DFT results

With r²SCAN+rVV10, we obtain for hexafluorobutadiene adsorbed on bare Ge(100), with buckled dimers (p(2×2)) (intact molecule, surface coverage 0.78 nm^-2) an E$_{def}$,surf of 0.76 eV, an adsorbate distortion energy of 2.67 eV, an interaction energy of adsorbate and substrate frozen in their adsorbed geometries of -5.67 eV and a nonlocal dispersion contribution to the adsorption energy of -0.43 eV.

Calculations on gaseous SH(OiPr) (name: hydrido(isopropoxo)sulfur) with ωB97M-V//ωB97X-D3(BJ) (remark: the ion is at best metastable) yield a cation energy change on optimisation from the neutral molecule's geometry of -0.82 eV.

With scalar-relativistic MP2, we obtain for a neutral Al atom interacting with a neutral Zr atom in vacuum (pair energy minus the sum of the isolated-atom energies, lowest state found) (remark: not checked against measurements) an E$_{int}$ at R = 1.2 Å of 46.77 eV, an E$_{int}$ at R = 1.3 Å of 30.66 eV, an E$_{int}$ at R = 1.4 Å of 20.20 eV, an E$_{int}$ at R = 2 Å of 1.101 eV, an E$_{int}$ at R = 2.2 Å of -0.636 eV and an E$_{int}$ at R = 2.4 Å of -1.396 eV.

With LAK on r²SCAN geometries, we obtain for an O atom (bonded to 2 In and 1 Ga; 2.92 Å from the defect) at interstitial H (charge -1; as H on metal; nearest metals Ga at 1.7 Å, In at 2.0 Å, In at 2.7 Å, Ga at 3.0 Å and In at 3.6 Å) in amorphous In-Ga oxide (In:Ga = 1:1) (remark: such values missed their lab check; a learned potential made the glass; usually not the lowest form at this charge) a nuclear quadrupole coupling constant C_Q of ¹⁷O of 4.59 MHz.

With ωB97M-V/SMD//B3LYP-D4, we obtain for the cleavage of the Si–O bond in SiF$_{3}$-OSi(CH$_{3}$)$_{3}$ (a model cluster for a silylated oxide or low-k dielectric) by aqueous OH⁻ (1 M etchant, 3 more waters treated explicitly, associative channel) (remark: this method missed its lab check) an electronic energy ΔE of the prereaction complex referenced to the free reactants of -24.4 kJ mol⁻¹, a relative electronic energy of the first intermediate (adduct, separated reactants = 0) of -145.8 kJ mol⁻¹, an electronic energy at the second saddle point (forming Si···O bond) with the separated reactants taken as zero of -111.8 kJ mol⁻¹, a relative electronic energy of the second intermediate (adduct, separated reactants set to zero) of -118.9 kJ mol⁻¹, a ΔE$_{el}$ for separated reactants → TS3 (2 H transferred) of -75.9 kJ mol⁻¹ and a ΔE$_{elec}$ of the adduct intermediate Int3 vs. separated reactants of -105.9 kJ mol⁻¹.

Calculations on thermal ALD of MoSi2 on Si-terminated hexagonal MoSi2(10-11) from MoCl4, then SiCl4, then H2 (doses: 10 Pa for 2 s then 100 Pa for 10 s then 100 Pa for 10 s, with 5 s purges) with a mean-field microkinetic model on optB88-vdW//rev-vdW-DF2 (worse than guessing on published processes) (remark: this model missed its lab check; some by-products' volatility is assumed; saturation is unsure, as dense layers rebuild the surface; no growth of MoSi2, with solid MoCl2 favoured; that may be false, as this functional puts deposition too far uphill) yield a net number of Mo atoms deposited per unit area per cycle at 200 °C of 0.049 atoms/nm² and a net number of Si atoms deposited per unit area per cycle at 200 °C of 0.00 atoms/nm².

Calculations on an ordered monolayer of the thiol C6HF5S (R-SH → RS* + H*, R = pentafluorophenyl, H* on a surface anion) on (-111) face of bare monoclinic HfO$_{2}$ (packing density 2.29 molecules/nm², 1 per supercell) with optB88-vdW on rev-vdW-DF2 geometries (remark: not checked against measurements) yield an energy change per molecule on reaction of the gas with the uncoated surface (negative if energy is released) of -2.27 eV.

Calculations on a Ga atom (with a share of the trapped electrons; neighbours O at 1.87, 1.92 and 2.12 Å; nearest metal In at 2.72 Å; 1.56 Å from the defect) at an O vacancy holding one H (charge -1; as H on metal; the missing O was bonded to 3 In and 1 Ga; nearest metals Ga at 1.6 Å, In at 2.2 Å, In at 2.4 Å, In at 2.5 Å and Ga at 3.4 Å) in amorphous In-Ga-Zn-O (In:Ga:Zn = 2:1:2) with r²SCAN ΔSCF (remark: not checked against measurements; a learned potential made the glass; it may ionize in a larger cell; metals trap two of the electrons, and in HSE06 such forms are almost never as stable as charge +1; includes a lasting rearrangement of the glass; without the cell's charged background, about 0.2 eV higher per unit of positive charge) yield a Ga 2p chemical shift in binding energy, referenced to the average of all Ga sites in the defect-free film of -0.39 eV.

Calculations on the reaction ZrCl4 → ZrCl3* + Cl* (dissociative adsorption) on bare Si(100), with buckled dimers (p(2×2)) (cell area 1.18 nm²) with r²SCAN+rVV10 (remark: the saddle covers only a later part of the step) yield a TS bond length of the new Zr-Si bond of 2.69 angstrom, a TS bond length of the new Cl-Si bond of 2.12 angstrom and a saddle-point distance R(Zr···Cl) of the bond broken in the reaction of 3.37 angstrom.

With PBEsol on rescaled r²SCAN geometries, we obtain for one He atom captured by the Ni monovacancy in NiSi (Pnma, orthorhombic) (He adjacent to 6 Si and 4 Ni) (remark: not checked against measurements) a binding energy E$_{b}$ between the vacancy and the He interstitial (zero-point vibrations omitted, positive if binding is favourable) of 1.63 eV and an E$_{b}$(He–vacancy) for interstitial He (positive = bound, incl. r²SCAN ZPE) of 1.65 eV.

Calculations on gaseous Zn(OH)(dmap)⁻ (doublet, anion of: (1-dimethylamino-2-propoxo)(hydroxo)zinc) with ωB97X-D3(BJ) (remark: the ion is at best metastable) yield a minimum Zn–O distance between central atom and ligand of 1.938 angstrom, a largest Zn–O separation between centre and ligand of 1.962 angstrom, a Zn–N separation of 2.329 angstrom, a minimum bond angle θ(N–Zn–O) of 80 degrees, a maximum N-Zn-O angle of 92 degrees and an O-Zn-O bond angle of 117 degrees.

Calculations on MoO$_{2}$F$_{2}$(a) → MoOF$_{2}$(a) + O(a) on the Mo(110) facet with r²SCAN+rVV10//rev-vdW-DF2 (remark: this method puts whole depositions too far uphill) yield a reaction energy relative to isolated adsorbed species, without coadsorbate interactions of -0.44 eV.

Calculations on the decomposition of surface-bound RhCl(PF₃)₂ to surface-bound Rh(PF₃)₂ and Cl on Rh(111) with 3.8 coadsorbed NH per nm² (simulation cell of 1.57 nm² in the surface plane) with r²SCAN+rVV10//rev-vdW-DF2 (remark: the same calculation in rev-vdW-DF2 missed its lab check on clean surfaces' barriers; the slab's lower magnetic state isn't used) yield a transition-state level on the energy profile, with the gas-phase reactant as zero of -3.25 eV and a ΔE$_{a}$,app (covered − clean), with gas-phase reference states of 0.41 eV.

Calculations on a pair made of a nitrogen antisite on the oxygen site and a nitrogen antisite on the oxygen site in Si$_{2}$N$_{2}$O (Cmc2$_{1}$, orthorhombic) (charge 0, atom: N with 1 N at 1.57 Å and 2 Si at 1.75 to 1.76 Å, part of the defect) with r²SCAN ΔSCF (remark: such values missed their lab check) yield a N 1s BE shift vs. pristine crystal of 0.65 eV, an initial-state contribution to the N 1s core-level shift relative to the perfect crystal of 1.04 eV and a core-hole screening component of the nitrogen 1s XPS chemical shift vs. the defect-free crystal of -0.39 eV.

With DD-PBE0 on HSE06 geometries, we obtain for a phosphorus-on-oxygen substitution in InGaZnO$_{4}$ (P2/m, monoclinic) (Ga and Zn ordered in rows, charge 0, spin 1/2, on the O site with 2 Ga and 2 Zn at a mean 2.03 Å, about Cs symmetry, nucleus: In with 6 O at 2.13 to 2.24 Å, 3.44 Å from the atom with the most spin) (remark: this charge is never the stable one) a ¹¹⁵In nuclear quadrupole coupling constant of 170 MHz and a site spin magnetisation (Voronoi-cell integration) of 0.001 electrons.

Calculations on an O atom (bonded to 1 Ga and 2 Zn; 2.91 Å from the defect) at an O vacancy holding one H (charge +1; as H on metal; the missing O was bonded to 3 In and 1 Zn; nearest metals Zn at 1.9 Å, In at 2.1 Å, In at 2.5 Å, In at 2.6 Å and Zn at 3.5 Å) in amorphous In-Ga-Zn-O (In:Ga:Zn = 2:1:1) with LAK on r²SCAN geometries (remark: such values missed their lab check; a learned potential made the glass; the sign means little, as η is near 1) yield a nuclear quadrupole coupling constant C_Q of ¹⁷O of -4.27 MHz.

Calculations on Si on Y's site in cubic Y2O3 (Ia-3) (charge +1, on the Y site with 6 O at 2.25 to 2.33 Å, atom: O with 1 Si at 1.69 Å and 3 Y at 2.44 to 2.50 Å, 1.7 Å from the defect) with PBEsol ΔSCF on r²SCAN geometries (remark: such values missed their lab check) yield an O 1s BE shift vs. pristine crystal of 1.31 eV.

With ωB97M-V//ωB97X-D3(BJ), we obtain for gaseous Hf(EtCp)(NMe2)2 (name: bis(dimethylamido)(ethylcyclopentadienyl)hafnium) (remark: not checked against measurements; more diffuse functions might bind the anion more) an adiabatic electron affinity (EA_a) of 0.02 eV and an anion VDE of 0.11 eV.

With harmonic transition-state theory on optB88-vdW//rev-vdW-DF2, we obtain for the reaction SiI4* → SiI3* + I* on Si-terminated TaSi2(10-12) (remark: the same calculation in rev-vdW-DF2 missed its lab check on barriers; the surface itself rearranges; it probably has a faster way to split) a log10 of the reverse reaction rate per site in s⁻¹ at unit coverages and 300 °C of -1.9.

With r2SCAN, we obtain for interstitial O in amorphous In-Ga oxide (In:Ga = 3:1) (at a site where it rests at charge 0 as a peroxide ion, with O bonded to In at 2.23 Å, In at 2.24 Å, and O bonded to In at 2.07 Å, In at 2.17 Å) (remark: a learned potential made the glass; not checked against measurements, and a related check on crystals missed; one site in one model) a charge-state transition level (0/2-) referenced to the VBM of 0.88 eV.

Calculations on the etch step (*O)SiF3 + CH2F2(g) → *OCH2F + SiF4(g) (CH2F2 breaking the last Si-O back bond; once the site has reacted with 2 HF) on amorphous SiO$_{2}$ with a surface OH concentration of 4.1 × 10¹⁴ cm⁻² (initial d(Si-F) = 1.56, 1.57, 1.57 Å and d(Si-O) = 1.60 Å at the reacting Si, 1.60 Å bond broken, cell area 1.45 nm²) with RPBE//r²SCAN+rVV10 (remark: not checked against measurements; a better way to the gas may need less; one patch of a glass that a learned potential made; one site of one small amorphous model; the surface is metastable, as it has a lower form) yield an E$_{des}$ of the gaseous product of -0.34 eV.

Calculations on a C atom (bonded to 3 H and C; one of 6 alike) of gaseous tris(acetylacetonato)rhodium (Rh(acac)3) (isolated gas-phase molecule) with PBEsol ΔSCF on r²SCAN+rVV10 geometries (remark: its lab check passed, but lacked some of these elements) yield a C 1s BE (vs. E$_{vac}$, one-point calibration to experiment) of 290.35 eV and a C 1s core-level shift with respect to C bound to 4 H atoms in gaseous CH$_{4}$ of -0.49 eV.

Calculations on the gas-phase dissociative electron attachment e⁻ + GaMe2(O2CH) → GaMe(O2CH) + CH3⁻ with CCSD(T)//ωB97X-D3(BJ) (remark: not checked against measurements) yield a thermochemical onset at 0 K of 3.33 eV.

Calculations on gaseous ReMe⁻ (sextet, anion of: methylrhenium) with ωB97X-D3(BJ) yield a Hirshfeld atomic charge of Re of -0.60 e, a Hirshfeld charge on the CH₃ ligand of -0.40 e, an integrated spin density on the Re atom (Hirshfeld partitioning) of 4.84 and an integrated Hirshfeld spin density on the methyl group of 0.16.